Compound  Space group  System  Theory  Result  observed
3R-MoS2  R3m  sheet, 4 layers  DFT (LDA)  m_e* 0.72 m0  -
rock-salt zirconium monophosphide  -  neutral vacant Zr site, 32-atom supercell, P-rich conditions  MACE-MPA-0 (machine-learned potential)  formation enthalpy -0.18 eV  -
ThPd2Si2  -  slab model of the (100) surface, ~10 Å thick, outermost Pd replaced by Mn  DFT-PBEsol  total magnetic moment per atom 0.47 μB per atom  -
rock-salt hafnium nitride(110) surface  Fm-3m  film 4.8 angstroms in thickness  DFT-PBE  work function 3.71 eV  HfN (Fm-3m): work function 3.7 eV